Simulation summary

According to the RPA on a reaction (on r2SCAN's orbitals), wurtzite gallium monoarsenide (space group P6$_{3}$mc) has an energy required to release solid arsenic (RPA) of 0.86 eV per As atom.